Computed values

r²SCAN gives the (110) APB in AlAs (space group F-43m, #216) (electron-doped to 2×10²⁰ free carriers/cm³, after lateral sliding from ideal registry) (remark: not checked against measurements) a fault energy of 972 mJ/m².

ωB97M-V/SMD//B3LYP-D4 with no outer waters predicts that aqueous [Al(C6H4NO2)(H2O)4]²⁺ (octahedral, singlet, ligand bound by 1 carboxyl O and 1 ring N; ligand, in any protonation state: picolinate) has a Wiberg bond order from Al to the ligand's carboxyl O of 0.43, a Wiberg bond order from Al to the ligand's ring N of 0.38, a lowest Wiberg bond order from Al to water of 0.36 and a highest Wiberg bond order from Al to water of 0.38.

r2SCAN+rVV10//rev-vdW-DF2 predicts that chd adsorbed on Ru(0001) precovered with 1.9 (EtCp) per nm² (1.59 nm² cell, chd: 1,3-cyclohexadiene) (remark: the same calculation in rev-vdW-DF2 missed its lab check on clean surfaces; the clean surface's cell may differ in width) has a change in adsorption energy from the clean surface (positive if weaker) of 0.44 eV.

transition-state theory on r2SCAN+rVV10 gives the reaction [C4H12NSi]* + Ta(NMe2)5 → NMe2* + [C4H12NSi]Ta(NMe2)4* (Ta(NMe2)5 = pentakis(dimethylamido)tantalum) at a full inhibitor layer of bis(dimethylamino)dimethylsilane (bound by SiMe2(NMe2)2 → SiC4H12N* + C2H6N*; 1.3 per nm²) on clean (110) facet of W (surface cell area 1.48 nm², p = 10 Pa) (remark: not checked against measurements; from a constrained structure, not a true saddle; with estimated vibrations) a log10 of the prefactor of the reaction from the adsorbed state in s⁻¹ (250 °C) of 9.6 and a log10 of the rate constant of the reaction from the adsorbed state in s⁻¹ (250 °C) of -31.3.

r2SCAN+rVV10 gives the reaction Si-H* + RuCp2 → Si-Ru(C5H5)* + CpH (ligand exchange on a hydrogen-ended surface) on Si(100)-(2×1), with one H on each dimer atom (1.18 nm² cell) a zero-point correction to the adsorption energy before reaction of 0.01 eV and a zero-point correction to the reaction energy (from the separated reactants to the separated products) of 0.01 eV.

harmonic transition-state theory on RPBE//rev-vdW-DF2 gives the reaction SiH2OC(CH3)(CHC(CH3)(O))* → acac* + SiH2* on Rh(111) (acac: acetylacetonate) (remark: a bond is so stretched that an adsorbate may be little more than its pieces; only an estimate, as no saddle converged; a reactant or product has no intact minimum) a log10 of the backward rate constant in s⁻¹ (300 °C, per site at unit coverages) of 6.7.

transition-state theory on rev-vdW-DF2//r2SCAN+rVV10 gives the reaction Mo(PhEt)2 → C16H19Mo* + H* (by C-H scission; Mo(PhEt)2 = bis(ethylbenzene)molybdenum) at a full inhibitor layer of pyridine (bound by pyridine → C5H4N* + ½ H2; 4.6 per nm²), less one molecule per cell, on clean (110) facet of Mo (surface cell area 1.54 nm², p = 10 Pa) (remark: not checked against measurements; a spectator ligand has slipped on or left its metal; a structure isn't fully relaxed; assumes that the H is carried off; with estimated vibrations) a log10 of the net rate per site in s⁻¹, ignoring competing reactions (150 °C) of -13.9, a log10 of the net rate per site in s⁻¹, ignoring competing reactions (250 °C) of -11.6 and a log10 of the net rate per site in s⁻¹, ignoring competing reactions (350 °C) of -10.1.

binary-encounter-Bethe (BEB) theory on Hartree-Fock orbitals with an ωB97M-V threshold predicts that gaseous CH2 (name: methylene) (remark: not checked against measurements) has a total electron-impact ionization cross section at 12 eV of 0.105 Å², a total electron-impact ionization cross section at 15 eV of 0.401 Å², a total electron-impact ionization cross section at 20 eV of 0.964 Å², a total electron-impact ionization cross section at 30 eV of 1.86 Å², a total electron-impact ionization cross section at 50 eV of 2.60 Å² and a total electron-impact ionization cross section at 70 eV of 2.75 Å².

PBEsol + Boltzmann transport gives β-MoB (space group Cmcm) (remark: the same calculation in r2SCAN missed its lab check) a phonon-limited resistivity at 295 K (along a) of 15.1 μΩ cm, a phonon-limited resistivity at 295 K (along b) of 11.9 μΩ cm, a phonon-limited resistivity at 295 K (along c) of 10.4 μΩ cm and a phonon-limited resistivity at 295 K (averaged over directions) of 12.2 μΩ cm.

PBE0-D3(BJ)//ωB97X-D3(BJ) predicts that the gas-phase ion-pair formation e⁻ + SnH3(NHtBu) → SnH3⁻ + NHtBu⁺ (rearranged) + e⁻ (remark: not checked against measurements) has a thermochemical threshold energy at 0 K of 5.86 eV.

r²SCAN predicts that an O vacancy near the interface of a Hf0.5Zr0.5O2 and SiO2 bilayer on Si(001), Hf0.5Zr0.5O2 outermost (0.1 Å into the amorphous Hf0.5Zr0.5O2 from interface 2, the first interface of SiO2 with Hf0.5Zr0.5O2, total charge +1, reaction: H in the O vacancy → the vacancy + H on a nearby anion) (remark: one path at one site in one model; the products have a lower arrangement; not checked against measurements) has a reverse barrier of 0.47 eV and a reaction energy (final less initial state) of 1.40 eV.

scalar-relativistic ωB97M-V gives an isolated pair of neutral Cr and Au atoms (lowest electronic state found, head-on collision, by centre-of-mass energy) (remark: not checked against measurements) a distance of closest approach (at 1000 eV) of 0.647 Å and a distance of closest approach (at 3000 eV) of 0.4657 Å.

GGA-PBEsol gives hcp-Ti symmetric tilt GB, GB plane (30-34), tilt axis [1-210] (remark: the same calculation in r2SCAN missed its lab check) a grain boundary energy of 0.620 J/m².

r2SCAN ΔSCF on r2SCAN+rVV10 geometries predicts that a C atom (in C5H5; bonded to H and 2 C; one of 3 alike) of the adsorbed product of the step RuCp2 → Ru(C5H5)* + C5H5* on bare TiN(100) (coverage 0.86 per nm²) (remark: its lab check passed, but had no case like this; the product may have lower forms) has a core-level C 1s binding energy (from the Fermi level, calibrated to one measured line) of 284.50 eV.

r2SCAN-D4/SMD//B3LYP-D4 gives the aqueous reaction with reactants H2O and Ge(OH)3(SnH3) and products Ge(OH)4 and SnH4 (1 M in pure H2O, no dissociation, no explicit solvent waters) (remark: checked against only a few measurements) a Gibbs energy of reaction at 25 °C of 2.5 kJ/mol.

r2SCAN+rVV10 gives an O vacancy near the interface of nitrided SiO2 on Si(001) (5.0 Å into the amorphous SiO2 from interface 1, total charge 0, reaction: Si-Si + H2 → Si-H + H-Si) (remark: one path at one site in one model; not checked against measurements) a forward barrier of 2.36 eV, a reverse barrier of 2.19 eV and a reaction energy (final less initial state) of 0.17 eV.

r²SCAN predicts that a vanadium interstitial in zinc-blende SiGe (atomically ordered alloy, net magnetization 2 μB/cell (q = +1), 1 μB/cell (q = 0), metastable structure at q = +1) (remark: the spin is unsure; such barriers missed their lab check, and real ones can be far lower) has a Marcus capture barrier (electron capture at charge +1) of 0.07 eV and a Marcus capture barrier (hole capture at charge 0) of 0.63 eV.

HSE06-D3//r2SCAN+rVV10 gives EtCOOH adsorbed on hydroxylated monoclinic ZrO2(-111), with 4.5 bridging OH per nm² (not dissociated, surface concentration 0.75E14 cm-2) (remark: not checked against measurements; at best metastable, as a reacted form is lower in r2SCAN+rVV10; a bond of the surface opens) an adsorption energy (negative if bound) of -1.60 eV.

ωB97X-D3(BJ) gives gaseous Ta(NtBu)⁺ (singlet, cation of: (tert-butylimido)tantalum) (remark: a ground state's spin is unsure) a Hirshfeld charge on the Ta atom of 0.94 e and a Hirshfeld charge on the tert-butylimido ligand of 0.06 e.

HSE gives interstitial As in B-Ta2O5 (space group C2/c) (with the pure elements as reservoirs) (remark: a lower state may be missing; an unsure finite-size correction; not checked against measurements) a formation energy with Fermi level in mid gap of 0.24 eV, a most stable charge with Fermi level in mid gap of 5 e and a formation energy with Fermi level at valence band top (charge +5) of -11.66 eV.

rev-vdW-DF2//r2SCAN+rVV10 gives Me2NNH2 adsorbed on α-cristobalite SiO2(101) with 4.9 single silanols per nm² (coverage 0.61 per nm², intact) (remark: the same calculation in r2SCAN+rVV10 missed its lab check) an adsorption energy (negative if bound) of -0.98 eV.

r2SCAN-D4//ωB97X-D3(BJ) predicts that the gas-phase EI fragmentation AlBr3 + e⁻ → [AlBr2]⁺ + Br + 2e⁻ (remark: not checked against measurements) has a thermochemical threshold energy at 0 K of 11.81 eV.

r2SCAN+rVV10 + harmonic transition-state theory on rescaled rev-vdW-DF2 geometries and vibrations gives H diffusion into the Pd(100) surface (H coverage 1.6 atoms/nm², from the most stable surface site to the most stable subsurface site up to 2.15 Å deep, tunneling neglected) a log10 of the rate constant in s⁻¹ (200 °C) of 8.5, a log10 of the rate constant in s⁻¹ (300 °C) of 9.3 and a log10 of the rate constant in s⁻¹ (400 °C) of 9.8.

RPBE gives the jump of one host Re atom into a neighboring Re vacancy in Re2Al (space group I4/mmm) (2.62 Å jump with fractional vector -0.5, 0.5, -0.16) (remark: not checked against measurements; not relaxed in its magnetic state) an energy barrier of 1.94 eV.

r2SCAN-D4//ωB97X-D3(BJ) gives the gas-phase dissociation GaBr3(PMe3) → GaBr2(PMe3) + Br (remark: not checked against measurements) a bond dissociation energy at 0 K of 3.81 eV.

r2SCAN+rVV10 gives HCOOH-adsorbed hydroxylated m-HfO2 (-111) surface, 2.3 bridging and 2.3 terminal OH groups/nm² (not dissociated, surface concentration 0.76E14 cm-2) (remark: at best metastable, as a reacted form is lower in r2SCAN+rVV10) a net Bader charge on the adsorbate of -0.01 e and a vacuum level shift on adsorption of -0.25 eV.

GGA-PBEsol predicts that fluorite-type AuGa2 (DFT-r2SCAN optimised crystal structure) has a mean Fermi velocity of 12.1 ×10⁵ m/s.

scalar-relativistic PBE0 predicts that a neutral Rb atom interacting with a neutral Hf atom in vacuum (lowest electronic state found, relative to the separated-atom limit) (remark: not checked against measurements) has an interaction energy (0.8 Å apart) of 553.7 eV, an interaction energy (0.9 Å apart) of 345.8 eV and an interaction energy (1 Å apart) of 221.7 eV.

harmonic transition-state theory on r2SCAN+rVV10//rev-vdW-DF2 gives Al(N(CH3)2)3F* → Al(N(CH3)2)2F* + N(CH3)2* on the Al-terminated Al3Ti(110) surface (remark: the same calculation in rev-vdW-DF2 missed its lab check on barriers) a log10 of the forward rate constant in s⁻¹ (200 °C) of 8.8, a log10 of the forward rate constant in s⁻¹ (300 °C) of 9.6, a log10 of the forward rate constant in s⁻¹ (400 °C) of 10.2 and a log10 of the backward rate constant in s⁻¹ (300 °C, per site at unit coverages) of 0.0.

B2GP-PLYP-D3(BJ)//ωB97X-D3(BJ) predicts that the gas-phase dissociation Mo(NtBu)Br2 → Mo(NtBu)Br + Br (remark: not checked against measurements) has a bond dissociation energy at 0 K of 3.79 eV.

r2SCAN ΔSCF on r2SCAN+rVV10 geometries predicts that a surface Ti atom (bonded to 7 Si, and to N of the adsorbate; 0.1 Å below the adsorbate-free surface's top heavy atom) beside intact adsorbed N2 on TiSi2(001) (Strukturbericht C54, clean surface) (adsorbed at an areal density of 0.64/nm²) (remark: its lab check passed, but had no case like this; the thin slab distorts; the surface is metastable, as it has a lower form; its calibration, in a metal, may not carry over; a bond of the surface opens) has a core-level Ti 2p3/2 binding energy (from the Fermi level, calibrated to one measured line) of 453.71 eV.

optB88-vdW//rev-vdW-DF2 gives Ru(CH3)F4 adsorbed on Al-terminated RuAl(100) (remark: the same calculation in rev-vdW-DF2 missed its lab check) a formation energy (against Ru(s), CH4(g), HF(g) and H2(g)) of -4.55 eV.